First-principles data

Formula	Space group	Case	Method	Remark	Result
Cs2Cd2OSe2	C2/m	(010) surface, 6.5 Å film	HISS+SOC	doubtful: it includes the strain energy of another functional's geometry	E_surf 0.36 J/m2
NiPtCo2Fe6	P4mm	-	PBEsol	-	ΔHf -0.02 eV per atom
Pd5Al2	P-1	neutral Pd-on-Al antisite, 28-atom cell	HSE06	-	DOS within ~0.4 eV of EF 0.307 states/eV per atom
B2 VRu	Pm-3m	Ca substituting for V, 1 in 16	PBEsol	-	DOS within ~0.4 eV of EF 1.377 states/eV per atom
Ta2Ge	I4/mcm	neutral N interstitial defect (N_i), periodic cell with 24 atoms	r2SCAN	-	largest atomic shift in the host crystal 0.088 Å
BaPd6Sb4	P-6m2	Cd substituting for Sb (9-fold site), 1 in 12	r2SCAN-L	doubtful: it includes the strain energy of another functional's geometry	substitution energy 0.33 eV
CdZn3Hg2S2Se4	P1	-	PBEsol	doubtful: it relaxed to a cell whose proportions differ from the given one's by over 8%	incompressibility 61 GPa
PtRb2As2	Cmcm	(100) facet, 13.2 Å thick	PBEsol	-	workfunction 2.17 eV